Calculated properties

compound, functional, remark, rate constant k(25 °C) per path for hops along the step's lower edge [s⁻¹], rate constant k(100 °C) per path for hops along the step's lower edge [s⁻¹], rate constant k(250 °C) per path for hops along the step's lower edge [s⁻¹], rate constant k(400 °C) per path for hops along the step's lower edge [s⁻¹]
a single In adatom at a B step (with a triangular microfacet) of Ir(111), transition-state theory on r²SCAN+rVV10, this method missed its lab check on barriers; the program warned about an electronic state, 9.1e+06, 1e+08, 1.7e+09, 7.8e+09
isolated Nb adatom at the A step of stepped Ru(0001) (square microfacet), transition-state theory on r²SCAN+rVV10 with PBEsol's prefactor, this method missed its lab check on barriers; the slab's magnetism may be an artefact, 0.0048, 4.8, 13000, 1e+06
Mo adatom at a close-packed Ag(100) step, transition-state theory on PBEsol with r²SCAN+rVV10's prefactor, "the same calculation in r2SCAN+rVV10 missed its lab check on barriers; the adatom is metastable, as it's lower once it enters or rearranges the surface", 610000, 1.3e+07, 4.2e+08, 2.9e+09
isolated Al adatom at the A step of stepped Co(0001) (square microfacet), transition-state theory on RPBE, the same calculation in r2SCAN+rVV10 missed its lab check on barriers, 2.5e+07, 2.8e+08, 4.6e+09, 2.1e+10
isolated Mn adatom at the A step of stepped Au(111) (square microfacet), transition-state theory on PBEsol with r²SCAN+rVV10's prefactor, the same calculation in r2SCAN+rVV10 missed its lab check on barriers, 900, 79000, 1.3e+07, 2.2e+08
a single Cr adatom at an A step (with a square microfacet) of Ni(111), transition-state theory on RPBE, the same calculation in r2SCAN+rVV10 missed its lab check on barriers, 3.3e+08, 2.1e+09, 1.7e+10, 5.5e+10
a single Cu adatom at a B step (with a triangular microfacet) of Zr(0001), transition-state theory on RPBE with PBEsol's prefactor, the same calculation in r2SCAN+rVV10 missed its lab check on barriers; the program warned about an electronic state; the slab's magnetism may be an artefact, 1.8e+08, 1.2e+09, 9.3e+09, 3e+10